First-principles data

When NaPtF₆ (sodium platinum fluoride) [#148] is calculated with r2SCAN, the interband contribution to ε2 at 0.5 eV is 1.8, the interband contribution to ε2 at 0.75 eV is 0.00, the interband contribution to ε2 at 1 eV is 0.00, the interband contribution to ε2 at 1.25 eV is 0.00, the interband contribution to ε2 at 1.5 eV is 0.00 and the interband contribution to ε2 at 2 eV is 0.37.

When Y4Se7S [P1] is calculated with r²SCAN shifted to the HSE06 gap, the refractive index at 589 nm for light polarized at 11° to b is 4.35, the refractive index n for 589 nm light polarised at 3° to the c axis is 3.13 and the refractive index at 589 nm in a direction 11° from the a axis is 4.53.

When K₂TlCuCl₅ (potassium thallium copper chloride) [#123] is calculated with r²SCAN+rVV10, the N(EF) with SOC is 0.23 per eV per atom.

When Fe4Ti2O9 [P-1] is calculated with r²SCAN+U, the cell volume per atom is 10 Å3/atom.

We ran HSE06 on Ba₃La₂MoO₉ (barium lanthanum molybdenum oxide) [#164] and found that its calculated band gap Eg is 3.4 eV.

When the Ca-Mg-Rh-In compound Ca₂MgRh₂In₃ [#8] is calculated with r2SCAN, the Vzz(Mg) is 1.19 ×10²¹ V/m², the asymmetry parameter η of the Mg EFG tensor is 0.48, the magnitude of the Mg quadrupole coupling constant is 5.73 MHz and the highest Mg NQR frequency is 1.65 MHz.

We ran r2SCAN on the Y-Co-Ni compound Y₂CoNi [#38] and found that its mean net atomic charge of Y from Bader analysis is 1.48 e, its mean net atomic charge of Co from Bader analysis is -1.42 e and its mean net atomic charge of Ni from Bader analysis is -1.53 e.

When ordered Hf₀.₅Ti₀.₅Zn [#225] is calculated with r2SCAN, the interband contribution to ε2 at 0.5 eV is 51, the interband contribution to ε2 at 0.75 eV is 36, the interband contribution to ε2 at 1 eV is 32, the interband contribution to ε2 at 1.25 eV is 28, the interband contribution to ε2 at 1.5 eV is 28 and the interband contribution to ε2 at 2 eV is 22.